Simulation summary

compound, space group, theory, remark, result
Ta7C6Bi2, P-3m1, r²SCAN, the crystal is unstable, negative of the reaction energy with solid Cu 0.09 eV per Cu atom
ThCr2Si2-type LaCo2Si2, I4/mmm, r²SCAN, -, negative of the reaction energy with solid Cu 0.00 eV per Cu atom; first-stage gravimetric Cu uptake capacity 0.0 %
NaTa2Mo2C4F, P4/nmm, r²SCAN, -, negative of the reaction energy with solid Cu 0.00 eV per Cu atom; first-stage gravimetric Cu uptake capacity 0.0 %
CsZr2N3, P-3m1, r²SCAN, -, negative of the reaction energy with solid Cu 0.00 eV per Cu atom; first-stage gravimetric Cu uptake capacity 0.0 %